Computed values

At the PBE level, vanadium mononitride [P63/mmc, no. 194] (+1% biaxial strain parallel to (0001)) shows a density of states N(E) averaged over approximately EF ± 0.2 eV of 0.419 states/eV per atom, an average Fermi velocity of 2.767 10⁵ m/s, a total energy per atom referenced to zero strain of 4.099 meV atom⁻¹ and an average in-plane normal stress (+ tensile, − compressive) of 6.800 GPa.
According to LAK, Au3Pd [Pmmn] (on the lattice of Au3In) has a density of states N(E) averaged over approximately EF ± 0.2 eV of 0.299 states/eV per atom.
According to PBE, NbWS4 [P-6m2, no. 187] has a density of states N(E) averaged over approximately EF ± 0.2 eV of 0.419 states/eV per atom.
At the PBE level, B27-titanium monoboride (+2% biaxial strain parallel to (001)) shows a density of states N(E) averaged over approximately EF ± 0.2 eV of 0.513 states/eV per atom.
At the PW91+U level, SrFeCO2 [P4/mmm, no. 123] (-4.5% [001] uniaxial strain) shows a density of states N(E) averaged over approximately EF ± 0.2 eV of 0.207 states/eV per atom, an electron spin polarization in an energy window around EF of 27.62 %, a largest atomic spin magnetic moment of 2.931 μB, a total energy per atom referenced to zero strain of 17.50 meV atom⁻¹ and a longitudinal stress in uniaxial tension (+) or compression (−) of -10.72 GPa.
According to PW91, ZnCu2 [I4/mmm, no. 139] has a density of states N(E) averaged over approximately EF ± 0.2 eV of 0.282 states/eV per atom.
According to PBE, Cu3NbS2Te2 [Cmm2, no. 35] (remark: doubtful) has a density of states N(E) averaged over approximately EF ± 0.2 eV of 0.128 states/eV per atom.
At the AM05 level, Si4C3Ge [Amm2] shows a density of states N(E) averaged over approximately EF ± 0.2 eV of 0.100 states/eV per atom.
According to SCAN, PdAu2Ag2Sb [P-4m2] has a density of states N(E) averaged over approximately EF ± 0.2 eV of 0.396 states/eV per atom.
At the r²SCAN+rVV10 level, NiFeSeTe [Pmm2, no. 25] shows a density of states N(E) averaged over approximately EF ± 0.2 eV of 0.961 states/eV per atom, an average Fermi velocity of 2.486 10⁵ m/s, an electron spin polarization in an energy window around EF of -23.58 % and a largest atomic spin magnetic moment of 2.905 μB.
According to r2SCAN, SmAgGa3 [I-4m2, no. 119] (at the lattice parameters of SmCuGa3) has a density of states N(E) averaged over approximately EF ± 0.2 eV of 0.832 states/eV per atom, an electron spin polarization in an energy window around EF of 66.44 % and a largest atomic spin magnetic moment of 5.329 μB.
At the LDA level, ScSbSe2Te [R3m, no. 160] (remark: doubtful) shows a density of states N(E) averaged over approximately EF ± 0.2 eV of 0.124 states/eV per atom.
According to rev-vdW-DF2, CaHfAu2Sn4 [P4/mmm, no. 123] has a density of states N(E) averaged over approximately EF ± 0.2 eV of 0.484 states/eV per atom.
At the r2SCAN level, KAlRu2O6 [Imm2] (+0.5% biaxial strain in the (001) plane) (remark: doubtful: the average over energy may be far from the value at the Fermi level itself, and can even change the other way) shows a density of states N(E) averaged over approximately EF ± 0.2 eV of 0.580 states/eV per atom.
According to revPBE, ordered Hf0.5Zr0.5C [R-3m, no. 166] (+4.5% [1-100]/[0001] shear strain) has a density of states N(E) averaged over approximately EF ± 0.2 eV of 0.144 states/eV per atom.
According to BLYP, a nanosheet of TaPbPCl has a density of states N(E) averaged over approximately EF ± 0.2 eV of 0.326 states/eV per atom.
According to TPSS, AuAgIn [R3m, no. 160] has a density of states N(E) averaged over approximately EF ± 0.2 eV of 0.344 states/eV per atom.
At the TPSS level, L12 Ni3Mn [Pm-3m] shows a density of states N(E) averaged over approximately EF ± 0.2 eV of 0.860 states/eV per atom, an electron spin polarization in an energy window around EF of 2.67 % and a largest atomic spin magnetic moment of 3.212 μB. Measurements on it find an ordered moment of 3.18 μB (Cu3Au type, ordered, for Mn, 298 K, neutron diffraction).
According to LDA, Ga3BP3Sb [Pmm2, no. 25] (remark: doubtful) has a density of states N(E) averaged over approximately EF ± 0.2 eV of 0.060 states/eV per atom.
According to PBEsol, ReZn [Pm-3m, no. 221] has a density of states N(E) averaged over approximately EF ± 0.2 eV of 0.821 states/eV per atom and an average Fermi velocity of 5.776 10⁵ m/s.
At the PBE level, PtNiGe2 [P21/m, no. 11] (+0.5% biaxial strain parallel to (001)) shows a density of states N(E) averaged over approximately EF ± 0.2 eV of 0.376 states/eV per atom, a total energy per atom referenced to zero strain of 0.441 meV atom⁻¹ and an average in-plane normal stress (+ tensile, − compressive) of 1.012 GPa.
At the PBE level, GeSiCSn [R3m, no. 160] (-2.4% biaxial strain parallel to (10-10)) shows a density of states N(E) averaged over approximately EF ± 0.2 eV of 0.216 states/eV per atom, a total energy per atom referenced to zero strain of 10.99 meV atom⁻¹ and an average in-plane normal stress (+ tensile, − compressive) of -3.839 GPa.
According to PBE, WMoRu6 [P-6m2] (+1% biaxial strain in the (0001) plane) has a density of states N(E) averaged over approximately EF ± 0.2 eV of 1.013 states/eV per atom.
At the r²SCAN+rVV10 level, AgAu2Sn [Pmm2, no. 25] shows a density of states N(E) averaged over approximately EF ± 0.2 eV of 0.276 states/eV per atom.